Simulation summary

We ran a learned potential on BaLa9Ge2S8 (No. 129) (pair: Ba La) and found that its cost of the cheapest exchange of two atoms by a learned potential, in cells that it relaxed and DFT didn't is -0.49 eV and its height of the lowest other order in the smallest cells, or in any if it lies clearly below the crystal, by a learned potential, in cells that it relaxed and DFT didn't is 0.0 meV per atom. When NaBaZrSbO6 (No. 129) (pair: Ba Na) is calculated with a learned potential, the cost of the cheapest exchange of two atoms by a learned potential, in cells that it relaxed and DFT didn't is 0.14 eV and the height of the lowest other order in the smallest cells, or in any if it lies clearly below the crystal, by a learned potential, in cells that it relaxed and DFT didn't is -2 meV per atom. When Cr2TiO5 (C2/c) (pair: Cr Ti) is calculated with a learned potential, the cost of the cheapest exchange of two atoms by a learned potential, in cells that it relaxed and DFT didn't is -0.22 eV and the height of the lowest other order in the smallest cells, or in any if it lies clearly below the crystal, by a learned potential, in cells that it relaxed and DFT didn't is -46 meV per atom. We ran a learned potential on AgRhSe2 (No. 160) (pair: Ag Rh) and found that its cost of the cheapest exchange of two atoms by a learned potential, in cells that it relaxed and DFT didn't is 2.90 eV and its height of the lowest other order in the smallest cells, or in any if it lies clearly below the crystal, by a learned potential, in cells that it relaxed and DFT didn't is 202 meV per atom. We ran a learned potential on KSr4Ti2Ta6Ru16Sn8 (No. 139) (pair: Ta Ti) and found that its cost of the cheapest exchange of two atoms by a learned potential, in cells that it relaxed and DFT didn't is 0.02 eV and its height of the lowest other order in the smallest cells, or in any if it lies clearly below the crystal, by a learned potential, in cells that it relaxed and DFT didn't is -1 meV per atom.